SevenNet-0 (machine-learned potential) run on YTlS2 [R-3m, No. 166] finished: average volume per atom = 27 Å^3/atom
HSE06@PBE run on tetragonal BaO2 [I4/mmm], (001) surface, 10.3 Å film finished: computed lowest direct bandgap = 4.054 eV
HSE06@PBE run on PtSnS4 [P2/m, No. 10], 2D sheet, 3 ML finished: computed lowest direct bandgap = 2.088 eV
PBEsol+D3(BJ) run on Na2Be2O3 [P21/c], (001) surface, 12.3 Å film (remark: doubtful: it includes the strain energy of another functional's geometry) finished: surface energy σ = 1.4 J/m2
PBE run on fluorite-type chromium(II) hydride (remark: not the ground state) finished: unit-cell parameter a = 4.111 Å
PBEsol run on CuZrSi2 [P4/nmm, No. 129] (remark: doubtful) finished: density of electronic states g(E) within roughly 0.4 eV on either side of the Fermi level = 0.352 states/eV per atom
LDA (VWN) run on rock-salt aluminium arsenide [Fm-3m, No. 225], (001) surface plane, slab thickness = 7.9 Å (remark: doubtful: it includes the strain energy of another functional's geometry) finished: surface energy σ = 0.7 J/m2
LDA run on defect chalcopyrite Al2CdTe4, Zn-on-Al substitution (ZnAl) (site 2 of 2), 1/10 substitution (remark: doubtful: it includes the strain energy of another functional's geometry) finished: substitution energy E_sub = 1.3 eV
PET-MAD-S 1.6 (machine-learned potential) run on Ti2ZrHfN4 [Pmmm, No. 47], neutral Hf antisite on the Zr site (HfZr), 32-atom supercell, elemental reference states finished: E_f = -0.1 eV
LDA run on MgSn4GeO6 [Pmm2] (remark: doubtful: it includes the strain energy of another functional's geometry) finished: mixing enthalpy with respect to Pmm2 MgSn5O6 and Pmm2 MgGe5O6 = 4.208 meV atom⁻¹
r2SCAN run on TiMo2 [Fmmm], (001) surface, 13.1 Å film (remark: doubtful: it includes the strain energy of another functional's geometry) finished: surface energy σ = 2.7 J/m2
PBEsol run on InGa2P3 [P3m1, No. 156], Ti-on-Ga substitution (TiGa) (site 1 of 2), 1/8 substitution (remark: doubtful) finished: computed largest gap near EF = 0.459 eV
PBE run on C [Fd-3m], (111) surface, 18.6 Å film, hydrogen-capped finished: z_max − z_min of the non-H nuclei in the slab = 16.97 Å, closest contact distance among atoms other than hydrogen = 1.537 Å
PBE run on PtPdGe2 [Pmn21], (100) surface, 5.5 Å film finished: density of electronic states g(E) within roughly 0.4 eV on either side of the Fermi level = 0.485 states/eV per atom
r2SCAN+D3(BJ) run on ordered Hf0.75Zr0.25Se2 [P2/m, No. 10], As-on-Se substitution (AsSe) (site 2 of 4), 1/16 substitution finished: substitution energy E_sub = 2.3 eV
LDA run on K2MnF4 [I4/mmm], (001) surface, 13.1 Å film (remark: doubtful: it includes the strain energy of another functional's geometry) finished: surface energy σ = 0.3 J/m2